Relaxed structures from a DFT study of a regular O atom near the interface of Si4O5N2 on Si(001)

They can include metastable forms and reference structures, such as a clean host or a free molecule. Learned potentials proposed many of the starting structures, and made any amorphous part.

A reaction's end (H7N22O54Si154, charge +1), relaxed in r2SCAN:
237
Lattice="11.5491 0 0 0 11.5491 0 -0.5436 -0.5228 28.8671" pbc="T T T"
O 10.931 7.298 0.146
O 3.314 11.324 0.324
O 0.406 11.352 0.29
Si 9.312 3.822 0.538
Si 10.31 11.413 0.484
O 5.161 6.025 0.554
Si 4.956 11.238 0.621
Si 2.183 3.545 0.659
Si 4.575 7.544 0.651
Si 5.164 3.194 0.769
Si 9.49 7.455 0.987
Si 2.277 7.601 0.998
Si 1.852 11.351 1.109
Si 9.57 1.782 1.796
Si 5.781 5.17 1.801
O 5.522 8.035 1.882
Si 1.782 5.538 1.99
Si 9.561 9.581 1.951
Si 5.48 1.437 2.157
Si 1.831 1.821 2.235
Si 9.461 5.509 2.189
Si 5.534 9.644 2.293
Si 1.814 9.427 2.372
H 4.816 5.68 3.007
Si 7.593 1.72 3.252
Si 11.347 1.857 3.411
Si 7.505 5.61 3.411
Si 7.623 9.657 3.376
Si 11.429 5.567 3.452
Si 11.337 9.46 3.512
Si 3.682 1.723 3.636
Si 3.398 5.592 3.7
Si 3.677 9.586 3.736
Si 7.495 3.643 4.722
Si 7.496 7.625 4.696
Si 7.578 -0.066 4.813
Si 11.345 7.514 4.823
Si 11.357 11.45 4.786
Si 11.374 3.697 4.864
Si 3.678 3.652 4.968
Si 3.656 7.583 4.952
Si 3.63 11.455 5.067
Si 9.395 7.535 6.144
Si 9.469 -0.104 6.193
Si 5.65 3.686 6.223
Si 9.407 3.706 6.166
Si 1.688 7.555 6.242
Si 5.642 7.553 6.193
Si 5.655 11.429 6.221
Si 1.653 -0.108 6.265
Si 1.715 3.677 6.273
Si 9.409 5.632 7.547
Si 9.433 9.485 7.516
Si 1.711 1.774 7.639
Si 5.623 1.77 7.594
Si 9.445 1.794 7.573
Si 1.73 5.631 7.603
Si 5.643 5.631 7.567
Si 1.689 9.498 7.57
Si 5.614 9.487 7.556
Si 3.678 1.758 8.929
Si 7.53 1.764 8.949
Si 3.69 5.637 8.929
Si 11.338 5.634 8.944
Si 3.645 9.5 8.88
Si 7.531 9.494 8.919
Si 11.335 9.495 8.925
Si 11.347 1.782 8.974
Si 7.529 5.634 8.961
Si -0.19 -0.154 10.331
Si 3.657 -0.164 10.292
Si 7.516 -0.154 10.328
Si -0.187 3.698 10.309
Si 3.679 3.68 10.271
Si 7.514 3.684 10.285
Si -0.185 7.592 10.286
Si 3.655 7.601 10.264
Si 7.525 7.587 10.29
Si 9.426 3.647 11.63
Si 1.764 3.661 11.643
Si 5.592 3.689 11.638
Si 9.453 7.61 11.642
Si 5.577 7.664 11.618
Si 1.758 -0.167 11.693
Si 5.559 -0.156 11.672
Si 9.443 -0.15 11.698
Si 1.741 7.564 11.662
Si 9.471 5.617 12.853
Si 5.531 5.699 12.855
Si 5.558 1.762 13.026
Si 1.749 5.59 12.969
Si 1.741 1.758 13.067
Si 9.434 1.765 13.069
Si 1.799 9.466 13.086
Si 5.61 9.527 13.12
Si 9.44 9.498 13.086
Si 7.507 5.779 14.053
Si -0.22 5.439 14.255
Si 3.688 5.676 14.316
Si -0.189 1.71 14.448
Si 7.472 1.727 14.393
Si 3.669 1.814 14.445
Si -0.157 9.423 14.405
Si 3.707 9.462 14.535
Si 7.549 9.628 14.526
Si 7.319 3.861 15.294
Si -0.131 7.365 15.53
Si 7.521 7.552 15.601
Si -0.187 -0.236 15.816
Si 3.733 -0.099 15.824
Si -0.269 3.614 15.842
Si 3.606 3.81 15.754
Si 3.727 7.475 15.879
Si 7.618 -0.013 16.067
Si 9.061 3.858 16.754
Si 5.617 4.446 16.811
Si 9.481 7.085 16.779
Si 1.678 6.879 16.932
Si 1.745 0.176 17.031
H 1.726 1.675 17.039
Si 5.771 6.8 16.957
Si 1.697 4.372 17.072
Si 5.579 -0.043 17.321
N 9.281 5.428 17.411
Si 9.678 -0.043 17.484
O 8.301 2.758 17.785
O 1.363 7.844 18.23
O 5.361 10.107 18.215
N 5.65 1.341 18.439
O 6.038 3.952 18.355
N 9.77 7.631 18.417
O 10.241 1.112 18.539
O 6.271 6.974 18.515
O 9.467 10.23 18.466
Si 6.9 2.598 18.616
O 1.98 3.707 18.554
Si 9.697 6.002 18.948
Si 1.844 -0.057 19.365
Si 9.382 8.931 19.426
O 11.129 5.434 19.455
N 3.559 -0.109 19.623
O 3.412 8.66 19.564
Si 4.425 9.933 19.558
Si 1.803 8.37 19.688
Si 4.539 1.315 19.8
Si 7.13 7.056 19.89
Si 10.868 1.317 20.042
N 1.045 1.483 19.956
Si 1.921 3.034 20.033
N 7.795 8.657 20.019
O 7.402 2.317 20.12
N 8.479 5.916 20.123
N 1.181 9.986 20.051
N 3.484 2.522 20.576
O 1.352 7.096 20.679
O 7.557 -0.307 20.809
Si 0.443 5.695 20.812
O 10.367 9.02 20.767
O 5.408 9.697 20.82
O 10.608 -0.008 20.924
O 10.143 2.5 20.891
H 6.142 6.826 20.945
O 1.323 4.29 20.977
Si 7.013 9.739 21.071
Si 7.047 1.179 21.243
Si -0.103 10.185 21.18
N 5.366 1.152 21.355
Si 9.01 5.636 21.726
N 10.745 5.862 22.023
H 2.892 0.53 22.098
Si 3.878 1.613 22.078
O 8.62 4.151 22.231
Si 9.252 2.668 22.259
O 8.001 1.643 22.464
O 8.102 6.684 22.567
O 7.318 9.268 22.608
O 0.554 10.346 22.667
Si 7.234 7.813 23.314
O 5.646 7.422 23.372
O 10.186 2.45 23.552
O 3.95 2.049 23.653
H 1.267 4.74 23.72
Si 10.961 6.162 23.706
O 10.801 7.749 24.056
Si 1.026 10.875 24.149
H 7.073 4.384 24.331
N 0.863 5.465 24.3
O 3.233 8.092 24.346
O 2.534 -0.086 24.373
O 9.659 5.533 24.467
O 0.071 0.543 24.6
Si 4.713 7.515 24.689
Si 3.591 1.032 24.909
Si 10.516 1.665 24.918
N 7.84 7.747 24.92
N 0.89 9.48 25.129
N 7.115 4.946 25.171
Si 8.39 6.086 25.31
Si 10.913 8.755 25.326
O 4.93 0.276 25.423
O 4.603 6.033 25.385
O 9.799 9.918 25.42
O 9.239 0.933 25.602
Si 2.202 8.496 25.551
N 5.388 8.624 25.824
O -0.473 2.771 25.947
Si 1.346 5.545 25.952
Si 7.072 8.834 26.029
N 7.289 10.555 26.015
O 3.038 1.937 26.138
Si 5.74 5.149 26.163
O 1.816 7.067 26.224
Si 8.918 11.023 26.226
O 2.471 4.462 26.387
Si 5.954 -0.078 26.642
O 10.886 7.912 26.704
O 2.964 9.362 26.677
N 5.097 3.674 26.794
N 8.871 6.156 26.94
Si 3.4 3.283 26.993
N 0.001 5.248 27.001
Si 4.469 9.11 27.172
O 6.542 1.303 27.276
Si -0.408 3.607 27.316
O 6.299 6.029 27.424
Si 10.462 6.512 27.406
O 7.46 8.386 27.552
O 9.234 11.011 27.825
Si 6.078 2.734 27.901
Si 7.633 6.801 27.938
N 5.113 10.553 27.881
O 0.664 2.844 28.247
O 9.806 3.54 28.196
O 4.418 7.913 28.249
H 1.221 7.293 28.505
O 7.364 3.465 28.57
N 3.166 2.985 28.717

A reaction's end (H7N22O54Si154, charge +1), relaxed in HSE06:
237
Lattice="11.5491 0 0 0 11.5491 0 -0.5436 -0.5228 28.8671" pbc="T T T"
O 10.909 7.277 0.144
O 0.391 11.346 0.316
O 3.306 11.297 0.345
Si 10.298 11.41 0.506
Si 9.287 3.818 0.565
O 5.125 5.967 0.642
Si 4.52 7.493 0.608
Si 4.941 11.183 0.628
Si 5.124 3.069 0.693
Si 2.159 3.568 0.684
Si 9.473 7.45 0.983
Si 2.231 7.586 0.992
Si 1.841 11.34 1.128
Si 9.567 1.781 1.817
H 5.611 4.057 1.884
O 5.46 7.956 1.888
Si 1.794 5.54 2.041
Si 9.559 9.571 1.962
Si 5.463 1.386 2.177
Si 1.829 1.819 2.24
Si 9.415 5.519 2.206
Si 5.507 5.626 2.222
Si 5.517 9.582 2.311
Si 1.812 9.413 2.384
Si 7.587 1.728 3.261
Si 11.347 1.857 3.424
Si 11.41 5.565 3.449
Si 7.618 9.634 3.385
Si 7.497 5.652 3.494
Si 11.335 9.451 3.525
Si 3.6 5.611 3.578
Si 3.672 1.732 3.653
Si 3.672 9.566 3.756
Si 7.492 3.65 4.747
Si 7.568 -0.07 4.809
Si 11.356 7.505 4.833
Si 7.53 7.647 4.768
Si 11.359 11.446 4.789
Si 3.705 3.697 4.933
Si 11.378 3.703 4.869
Si 3.678 7.547 4.94
Si 3.634 11.451 5.067
Si 9.468 -0.105 6.189
Si 1.743 3.69 6.248
Si 5.646 3.683 6.233
Si 9.415 3.705 6.173
Si 1.715 7.548 6.231
Si 9.43 7.549 6.184
Si 5.645 7.565 6.213
Si 5.655 11.429 6.228
Si 1.658 -0.111 6.265
Si 9.449 9.499 7.535
Si 1.724 1.786 7.62
Si 5.627 1.77 7.6
Si 9.45 1.793 7.573
Si 1.741 5.63 7.598
Si 5.65 5.633 7.572
Si 9.419 5.63 7.559
Si 1.701 9.491 7.563
Si 5.619 9.494 7.571
Si 3.679 1.758 8.927
Si 7.537 1.763 8.95
Si 3.697 5.639 8.93
Si 11.352 5.633 8.944
Si 3.648 9.505 8.884
Si 7.54 9.5 8.926
Si 11.355 9.503 8.93
Si 11.361 1.785 8.963
Si 7.535 5.635 8.965
Si 3.66 -0.159 10.294
Si 7.525 -0.151 10.332
Si -0.174 -0.146 10.329
Si -0.176 3.697 10.304
Si 3.686 3.68 10.267
Si 7.523 3.684 10.283
Si -0.175 7.594 10.282
Si 3.66 7.604 10.263
Si 7.533 7.59 10.291
Si 9.437 3.648 11.624
Si 1.772 3.662 11.64
Si 5.599 3.687 11.633
Si 9.463 7.615 11.638
Si 5.582 7.668 11.615
Si 1.766 -0.161 11.697
Si 5.566 -0.154 11.67
Si 9.456 -0.145 11.694
Si 1.747 7.567 11.661
Si 9.483 5.619 12.844
Si 5.537 5.699 12.844
Si 5.564 1.764 13.022
Si 1.756 5.593 12.963
Si 1.749 1.764 13.066
Si 9.443 1.769 13.065
Si 1.804 9.469 13.085
Si 5.616 9.529 13.116
Si 9.448 9.502 13.082
Si 7.514 5.779 14.036
Si -0.212 5.443 14.249
Si 3.696 5.675 14.305
Si -0.182 1.717 14.444
Si 7.48 1.728 14.386
Si 3.676 1.818 14.44
Si -0.152 9.426 14.403
Si 3.713 9.462 14.53
Si 7.555 9.632 14.519
Si 7.328 3.866 15.281
Si -0.124 7.367 15.528
Si 7.528 7.548 15.582
Si 3.612 3.814 15.743
Si -0.184 -0.228 15.809
Si 3.733 -0.096 15.817
Si -0.265 3.622 15.834
Si 3.739 7.471 15.866
Si 7.617 -0.007 16.062
Si 9.063 3.863 16.746
Si 5.623 4.449 16.793
Si 9.482 7.08 16.767
Si 5.783 6.799 16.943
Si 1.691 6.876 16.919
Si 1.746 0.194 17.02
H 1.729 1.693 17.013
Si 1.704 4.375 17.06
Si 5.572 -0.034 17.317
N 9.287 5.43 17.41
Si 9.678 -0.036 17.475
O 8.293 2.759 17.766
O 1.39 7.836 18.223
O 5.354 10.121 18.212
O 6.036 3.951 18.335
N 5.641 1.35 18.43
N 9.757 7.637 18.403
O 9.465 10.233 18.448
O 10.237 1.112 18.537
O 1.979 3.714 18.545
O 6.287 6.981 18.498
Si 6.896 2.599 18.6
Si 9.694 6.014 18.942
Si 1.843 -0.047 19.355
Si 9.382 8.941 19.412
O 11.124 5.454 19.457
N 3.556 -0.097 19.616
O 3.417 8.673 19.569
Si 4.423 9.948 19.555
Si 1.812 8.374 19.679
Si 4.535 1.326 19.792
N 1.043 1.491 19.943
Si 7.136 7.07 19.877
Si 10.869 1.316 20.036
Si 1.918 3.043 20.023
N 7.798 8.671 20.013
N 1.189 9.991 20.04
O 7.4 2.313 20.101
N 8.481 5.932 20.121
N 3.476 2.526 20.573
O 1.354 7.106 20.673
O 10.375 9.027 20.744
O 7.552 -0.301 20.827
Si 0.443 5.709 20.806
O 5.408 9.712 20.813
O 10.62 -0.011 20.914
O 10.146 2.484 20.903
H 6.141 6.844 20.928
O 1.32 4.302 20.963
Si 7.01 9.745 21.069
Si 7.04 1.189 21.232
Si -0.095 10.186 21.167
N 5.361 1.168 21.342
Si 9.011 5.644 21.72
N 10.745 5.878 22.021
H 2.896 0.523 22.093
Si 3.873 1.614 22.07
O 8.638 4.154 22.218
Si 9.248 2.666 22.261
O 7.982 1.663 22.456
O 8.087 6.675 22.564
O 7.303 9.257 22.601
O 0.549 10.345 22.662
Si 7.216 7.804 23.303
O 5.629 7.416 23.363
O 3.948 2.038 23.65
O 10.158 2.435 23.571
H 1.283 4.771 23.701
Si 10.95 6.163 23.706
O 10.791 7.744 24.071
Si 1.007 10.872 24.146
H 7.062 4.384 24.328
N 0.843 5.452 24.303
O 3.219 8.076 24.346
O 2.507 -0.07 24.371
O 9.644 5.535 24.456
O 0.043 0.528 24.606
Si 4.702 7.507 24.68
Si 3.578 1.03 24.906
Si 10.488 1.647 24.932
N 7.818 7.739 24.91
N 0.882 9.473 25.127
N 7.109 4.942 25.168
Si 8.378 6.087 25.299
Si 10.907 8.746 25.341
O 4.899 0.25 25.429
O 4.603 6.028 25.379
Si 2.188 8.479 25.549
O 9.785 9.897 25.454
O 9.216 0.908 25.613
N 5.373 8.614 25.816
O 11.031 2.744 25.98
Si 1.322 5.534 25.952
Si 7.056 8.822 26.023
N 7.272 10.541 26.026
O 3.044 1.944 26.138
Si 5.738 5.149 26.159
O 1.8 7.053 26.219
Si 8.902 11.005 26.25
O 2.461 4.466 26.396
Si 5.928 -0.103 26.642
O 10.888 7.898 26.712
O 2.952 9.326 26.685
N 5.09 3.677 26.789
N 8.859 6.158 26.928
Si 3.395 3.292 26.988
N -0.021 5.234 26.995
Si 4.459 9.082 27.169
O 6.499 1.286 27.266
Si -0.433 3.598 27.336
O 6.291 6.007 27.434
Si 10.448 6.501 27.406
O 7.436 8.37 27.543
O 9.215 11.003 27.848
Si 6.074 2.73 27.874
Si 7.624 6.791 27.932
N 5.096 10.521 27.887
O 9.799 3.557 28.242
O 4.426 7.878 28.244
O 0.659 2.858 28.26
H 1.16 7.304 28.511
O 7.346 3.42 28.581
N 3.156 2.995 28.729

A reaction's end (H7N22O54Si154, charge +1), relaxed in HSE06:
237
Lattice="11.5491 0 0 0 11.5491 0 -0.5436 -0.5228 28.8671" pbc="T T T"
H 4.415 5.321 0.146
O 10.924 7.271 0.148
O 3.304 11.303 0.341
O 0.394 11.356 0.318
Si 10.3 11.415 0.514
Si 9.323 3.813 0.565
O 4.981 6.019 0.604
Si 4.944 11.222 0.628
Si 2.208 3.623 0.671
Si 4.447 7.632 0.662
Si 5.234 3.271 0.848
Si 9.486 7.445 0.99
Si 2.167 7.635 1.04
Si 1.844 11.37 1.127
Si 9.568 1.779 1.826
O 5.519 8.005 1.816
Si 9.563 9.57 1.964
Si 5.476 1.432 2.149
Si 1.772 5.554 2.055
Si 1.856 1.855 2.222
Si 5.481 5.201 2.165
Si 9.395 5.508 2.207
Si 5.538 9.611 2.293
Si 1.798 9.465 2.42
Si 7.587 1.712 3.266
Si 11.365 1.868 3.412
Si 7.439 5.611 3.445
Si 7.623 9.629 3.386
Si 11.387 5.563 3.458
Si 11.321 9.464 3.544
Si 3.692 1.72 3.644
Si 3.619 5.56 3.551
Si 3.694 9.55 3.748
Si 7.491 3.634 4.744
Si 7.503 7.614 4.729
Si 7.574 -0.08 4.815
Si 11.362 -0.088 4.794
Si 11.351 7.504 4.833
Si 3.691 3.672 4.941
Si 11.377 3.699 4.873
Si 3.696 7.514 4.906
Si 3.643 11.437 5.058
Si 9.47 -0.104 6.193
Si 5.643 3.672 6.23
Si 9.411 3.698 6.173
Si 1.728 7.53 6.208
Si 9.409 7.532 6.16
Si 5.643 7.553 6.204
Si 5.658 11.423 6.227
Si 1.737 3.678 6.257
Si 1.667 11.43 6.259
Si 1.707 9.475 7.547
Si 9.443 9.485 7.518
Si 1.723 1.772 7.623
Si 5.626 1.763 7.601
Si 9.446 1.79 7.577
Si 1.743 5.624 7.595
Si 5.649 5.624 7.568
Si 9.416 5.625 7.554
Si 5.618 9.483 7.563
Si 3.679 1.751 8.928
Si 3.697 5.633 8.927
Si 11.351 5.629 8.938
Si 3.648 9.496 8.879
Si 7.539 9.493 8.919
Si 11.355 9.487 8.912
Si 7.534 1.759 8.953
Si 11.36 1.775 8.963
Si 7.534 5.63 8.962
Si -0.176 -0.161 10.32
Si 3.659 -0.168 10.291
Si 7.523 -0.159 10.329
Si -0.176 3.692 10.299
Si 3.685 3.675 10.266
Si 7.521 3.681 10.284
Si -0.176 7.588 10.278
Si 3.659 7.598 10.261
Si 7.532 7.585 10.287
Si 9.437 3.644 11.622
Si 1.771 3.659 11.638
Si 5.597 3.684 11.633
Si 9.463 7.611 11.635
Si 5.582 7.664 11.613
Si 1.763 -0.169 11.692
Si 5.564 -0.16 11.668
Si 9.455 -0.153 11.69
Si 1.746 7.563 11.659
Si 9.482 5.616 12.842
Si 5.536 5.696 12.843
Si 5.563 1.76 13.02
Si 1.755 5.589 12.962
Si 1.746 1.759 13.062
Si 9.443 1.763 13.061
Si 1.802 9.465 13.084
Si 5.615 9.525 13.116
Si 9.447 9.497 13.082
Si 7.514 5.776 14.035
Si -0.213 5.441 14.249
Si 3.696 5.673 14.304
Si -0.183 1.715 14.443
Si 7.48 1.725 14.383
Si 3.674 1.814 14.438
Si -0.153 9.423 14.403
Si 3.712 9.46 14.53
Si 7.553 9.63 14.52
Si 7.328 3.863 15.281
Si -0.125 7.364 15.529
Si 7.527 7.545 15.581
Si 3.611 3.811 15.742
Si -0.185 -0.229 15.81
Si 3.733 -0.097 15.818
Si -0.266 3.62 15.835
Si 3.738 7.469 15.866
Si 7.616 -0.008 16.063
Si 9.061 3.862 16.749
Si 5.622 4.447 16.792
Si 9.481 7.079 16.768
Si 5.783 6.797 16.944
Si 1.691 6.875 16.92
Si 1.746 0.195 17.02
H 1.729 1.694 17.009
Si 1.704 4.372 17.061
Si 5.57 -0.032 17.322
N 9.284 5.43 17.412
Si 9.678 -0.034 17.476
O 8.291 2.76 17.771
O 1.392 7.837 18.223
O 5.352 10.124 18.217
O 6.032 3.951 18.336
N 5.64 1.35 18.438
N 9.754 7.638 18.403
O 9.466 10.236 18.45
O 10.237 1.116 18.538
O 1.981 3.713 18.547
O 6.287 6.982 18.499
Si 6.893 2.601 18.605
Si 9.692 6.016 18.943
Si 1.843 -0.044 19.356
Si 9.381 8.943 19.413
O 11.122 5.455 19.457
N 3.555 -0.094 19.624
O 3.417 8.675 19.573
Si 4.423 9.951 19.561
Si 1.812 8.377 19.679
Si 4.533 1.328 19.802
N 1.042 1.493 19.946
Si 7.135 7.074 19.879
Si 10.868 1.319 20.037
Si 1.917 3.045 20.026
N 7.797 8.676 20.015
N 1.187 9.994 20.038
O 7.397 2.319 20.107
N 8.479 5.936 20.124
N 3.474 2.529 20.582
O 1.353 7.109 20.673
O 10.375 9.029 20.744
O 7.55 -0.296 20.832
Si 0.442 5.713 20.805
O 5.409 9.714 20.818
O 10.615 -0.009 20.911
O 10.147 2.486 20.909
H 6.141 6.848 20.932
O 1.319 4.307 20.964
Si 7.01 9.749 21.073
Si 7.039 1.194 21.239
Si -0.096 10.19 21.165
N 5.359 1.173 21.353
Si 9.013 5.65 21.723
N 10.746 5.885 22.02
H 2.895 0.527 22.104
Si 3.87 1.619 22.081
O 8.639 4.161 22.222
Si 9.249 2.671 22.267
O 7.982 1.668 22.461
O 8.095 6.681 22.573
O 7.307 9.262 22.605
O 0.551 10.36 22.658
Si 7.223 7.811 23.311
O 5.637 7.42 23.369
O 10.153 2.445 23.58
O 3.942 2.046 23.663
H 1.335 4.846 23.676
Si 10.954 6.178 23.702
O 10.776 7.759 24.061
Si 1.001 10.883 24.146
H 7.071 4.399 24.331
N 0.855 5.482 24.298
O 3.226 8.072 24.341
O 2.498 -0.055 24.384
O 9.659 5.543 24.465
O 0.032 0.532 24.61
Si 4.71 7.509 24.686
Si 3.58 1.033 24.919
Si 10.481 1.654 24.941
N 7.823 7.749 24.921
N 0.876 9.475 25.114
N 7.125 4.954 25.173
Si 8.392 6.097 25.304
Si 10.902 8.752 25.338
O 4.904 0.251 25.428
O 4.623 6.031 25.389
Si 2.19 8.493 25.536
O 9.783 9.904 25.466
O 9.21 0.915 25.623
N 5.372 8.619 25.823
Si 1.345 5.554 25.943
O 11.027 2.746 25.992
Si 7.054 8.829 26.035
N 7.269 10.549 26.041
O 3.065 1.94 26.173
Si 5.76 5.155 26.169
O 1.822 7.071 26.231
Si 8.899 11.012 26.261
O 2.491 4.478 26.358
O 2.948 9.382 26.643
Si 5.921 -0.096 26.655
O 10.895 7.894 26.705
N 5.115 3.687 26.804
N 8.87 6.156 26.936
Si 3.42 3.309 26.978
N 0.009 5.242 26.993
Si 4.439 9.105 27.157
O 6.457 1.287 27.311
Si -0.371 3.599 27.341
Si 10.463 6.498 27.408
O 6.297 6.005 27.462
O 7.438 8.37 27.552
Si 6.096 2.75 27.92
Si 7.638 6.793 27.943
N 5.09 10.524 27.889
O 9.216 11.01 27.857
O 0.788 2.865 28.193
O 4.334 7.882 28.208
O 9.933 3.556 28.339
O 7.458 3.413 28.472
H 1.168 7.338 28.528
N 3.24 3.204 28.754
